DFT results

We ran LAK ΔSCF on r2SCAN geometries on an O atom (neighbours Zn at 1.95 Å (which has 4 O), Ga at 1.96 Å (4 O), In at 2.11 Å (5 O), In at 2.26 Å (6 O); 2.46 Å from the defect) at interstitial H (charge -1; as H on metal; nearest metals Ga at 1.6 Å, Ga at 1.8 Å, Ga at 2.6 Å, Zn at 2.7 Å and Zn at 3.4 Å) in underdense amorphous InGaZnO4 of density 5.24 g/cm³ (remark: not checked against measurements; a learned potential made the glass; usually not the lowest form at this charge; without the cell's charged background, about 0.2 eV higher per unit of positive charge) and found that its core-level O 1s binding-energy shift (relative to its element's mean in the defect-free film) is -0.38 eV.